First-principles data

With MS2, we obtain for Sb substituting for S (site 2 of 3) in CaPS3 [P21/c] (1 in 24) (remark: doubtful: differences from other cells or methods may come from unequal k-meshes, smearings or other settings) a largest on-site spin moment of 0.289 Bohr magnetons.
Calculations on Co substituting for Ni in FePt2Ni [P4/mmm] (1 in 8) with r²SCAN yield a density of states within about 0.4 eV of the Fermi energy of 0.602 states/eV per atom, a spin polarization near the Fermi level of -54.38 %, a net spin magnetisation per cell of 42.05 Bohr magnetons and a largest on-site spin moment of 3.490 Bohr magnetons.
With PBEsol, we obtain for substitutional In on the Ga site (In_{Ga}) in MgPt5Ga [P4/mmm] (1 out of 4) a density of states within about 0.4 eV of the Fermi energy of 0.765 states/eV per atom.
With HSE06, we obtain for MgSc2MnO6 [R-3] a cell parameter a of 5.259 Å, a c of 13.19 Å, a mass density of 4.182 g/cm³, an average nearest-neighbor distance ⟨dNN⟩ of 1.941 Å and a separation of the closest pair of atoms of 1.891 Å.
Calculations on a neutral Sb vacancy (site 1 of 4) in Ga2Al5Sb7 [I-4m2] (28-atom cell, from the pure elements) with PBEsol yield an E_f of 2.60 eV.
With DSH, we obtain for a neutral Rb vacancy (site 2 of 2) in Rb2Li4SbBi [Pmm2] (32-atom cell) (remark: doubtful: the k-mesh, or the interpolation on it, may be too coarse) a calculated width of the largest electronic gap close to EF of 0.979 eV, a net spin magnetisation per cell of 1 Bohr magnetons and a largest on-site spin moment of 0.096 Bohr magnetons.
With r²SCAN, we obtain for substitutional P on the Se site (P_{Se}) (site 2 of 2) in Sc4BiAsSe2 [P2/m] (1 out of 8) a density of states within about 0.4 eV of the Fermi energy of 0.416 states/eV per atom.
With r²SCAN+SOC, we obtain for a (010)-oriented Y6AsSe5 surface [C2/m] (18.1 Å thick layer) a density of states within about 0.2 eV of the Fermi energy of 0.450 states/eV per atom.